Calculated properties

[DFT (r2SCAN)] β-Ga₂O₃ (space group C2/m), Be dopant on a Ga site paired with a S dopant on an O site, charge -1, at a 4-fold site of Ga and a 3-fold site of O, Cs symmetry, atom: the defect's Be, with 3 O and 1 S as neighbours: single-atom spring constant k_max along the stiffest direction with all other atoms clamped = 16.6 eV/Å², on-site IFC (intermediate axis, other atoms fixed) = 12.8 eV/Å², minimum principal value of the onsite force-constant tensor Φii (all other atoms clamped) = 9.35 eV/Å²
[DFT (r2SCAN)] ordered Hf₀.₅Zr₀.₅O₂ (space group Pc), C dopant on an O site paired with a La dopant on a Zr site, polar orthorhombic phase, Hf and Zr in alternate (001) planes, charge -1, at a 4-fold site of O, C1 symmetry, atom: the defect's C, with 1 O, 2 Hf, 1 Zr and 1 La as neighbours: single-atom spring constant k_max along the stiffest direction with all other atoms clamped = 30.3 eV/Å², on-site IFC (intermediate axis, other atoms fixed) = 15.6 eV/Å², minimum principal value of the onsite force-constant tensor Φii (all other atoms clamped) = 11.6 eV/Å²
[DFT (r2SCAN)] beta-SiC, B dopant on a Si site paired with a B dopant on a Si site, 3C polytype, charge -1, Cs symmetry, atom: the defect's B with the longer distance to its nearest C, with 4 C as neighbours: single-atom spring constant k_max along the stiffest direction with all other atoms clamped = 19.1 eV/Å², on-site IFC (intermediate axis, other atoms fixed) = 15.4 eV/Å², minimum principal value of the onsite force-constant tensor Φii (all other atoms clamped) = 11.7 eV/Å²
[DFT (r2SCAN)] rhombohedral LaAlO3 (space group R-3c), N on O's site next to Si on Al's site, charge +4, C1 symmetry, atom: the defect's Si, with 3 O and 1 N as neighbours: single-atom spring constant k_max along the stiffest direction with all other atoms clamped = 52.9 eV/Å², on-site IFC (intermediate axis, other atoms fixed) = 50.6 eV/Å², minimum principal value of the onsite force-constant tensor Φii (all other atoms clamped) = 44.5 eV/Å²
[DFT (r2SCAN)] hexagonal BN, C dopant on a B site paired with a vacant B site, at the measured lattice, charge -2, C1 symmetry, atom: the defect's C, with 3 N as neighbours: single-atom spring constant k_max along the stiffest direction with all other atoms clamped = 75.6 eV/Å², on-site IFC (intermediate axis, other atoms fixed) = 45.9 eV/Å², minimum principal value of the onsite force-constant tensor Φii (all other atoms clamped) = 20.8 eV/Å²
[DFT (r2SCAN)] zinc-blende SiGe (space group F-43m), B on Ge's site next to P on Si's site, an ordered alloy, charge 0, C3v symmetry, atom: the defect's B, with 1 P and 3 Si as neighbours: single-atom spring constant k_max along the stiffest direction with all other atoms clamped = 11.7 eV/Å², on-site IFC (intermediate axis, other atoms fixed) = 11.7 eV/Å², minimum principal value of the onsite force-constant tensor Φii (all other atoms clamped) = 9.11 eV/Å²
[DFT (r2SCAN)] zincblende GaP (space group F4̄3m), N dopant on a P site paired with an O dopant on a P site, charge -1, C1 symmetry, atom: the defect's O, with 3 Ga as neighbours (remark: the cell may be too small): single-atom spring constant k_max along the stiffest direction with all other atoms clamped = 14.4 eV/Å², on-site IFC (intermediate axis, other atoms fixed) = 9.26 eV/Å², minimum principal value of the onsite force-constant tensor Φii (all other atoms clamped) = 2.70 eV/Å²
[DFT (r2SCAN)] C (space group Fd3̄m), substitutional Al dopant paired with a substitutional O dopant, charge -2, C1 symmetry, atom: the defect's O, with 1 C and 1 Al as neighbours: single-atom spring constant k_max along the stiffest direction with all other atoms clamped = 85.2 eV/Å², on-site IFC (intermediate axis, other atoms fixed) = 25.1 eV/Å², minimum principal value of the onsite force-constant tensor Φii (all other atoms clamped) = 9.59 eV/Å²
[DFT (r2SCAN)] zinc-blende GaAs (space group F-43m), O on As's site next to Zn on Ga's site, charge 0, C3v symmetry, atom: the defect's O, with 3 Ga as neighbours: single-atom spring constant k_max along the stiffest direction with all other atoms clamped = 8.53 eV/Å², on-site IFC (intermediate axis, other atoms fixed) = 8.51 eV/Å², minimum principal value of the onsite force-constant tensor Φii (all other atoms clamped) = 3.79 eV/Å²
[DFT (r2SCAN)] monoclinic ZrO₂ (space group P2₁/c), C dopant on an O site paired with a N dopant on an O site, charge +2, at a 3-fold site of O, C1 symmetry, atom: the defect's C, with 1 N and 2 Zr as neighbours: single-atom spring constant k_max along the stiffest direction with all other atoms clamped = 74.5 eV/Å², on-site IFC (intermediate axis, other atoms fixed) = 10.9 eV/Å², minimum principal value of the onsite force-constant tensor Φii (all other atoms clamped) = 5.67 eV/Å²
[DFT (r2SCAN)] diamond cubic Si, substitutional S dopant paired with a C interstitial, charge +1, Cs symmetry, atom: the defect's C, with 1 S and 2 Si as neighbours: single-atom spring constant k_max along the stiffest direction with all other atoms clamped = 26.1 eV/Å², on-site IFC (intermediate axis, other atoms fixed) = 22.2 eV/Å², minimum principal value of the onsite force-constant tensor Φii (all other atoms clamped) = 4.85 eV/Å²
[DFT (r2SCAN)] quartz (SiO₂) (space group P3₂21), Al dopant on a Si site paired with a Cu interstitial, charge +1, C1 symmetry, atom: the defect's Al, with 4 O as neighbours: single-atom spring constant k_max along the stiffest direction with all other atoms clamped = 45.3 eV/Å², on-site IFC (intermediate axis, other atoms fixed) = 30.3 eV/Å², minimum principal value of the onsite force-constant tensor Φii (all other atoms clamped) = 15.1 eV/Å²